r²SCAN+rVV10 gives a surface O atom (bonded to 2 Hf, and to Si of the adsorbate; 0.1 Å below the adsorbate-free surface's top heavy atom) beside intact adsorbed trisilylamine on clean (001)-oriented monoclinic HfO2 surface (0.95 nm⁻² coverage) (remark: the surface is metastable, as it has a lower form; at best metastable, as a reacted form is lower; a bond of the surface opens) a minimum O–Hf bond length of 2.12 Å, a longest O–Hf bond of 2.22 Å and a r(O_surf–Si_ads) of 1.66 Å.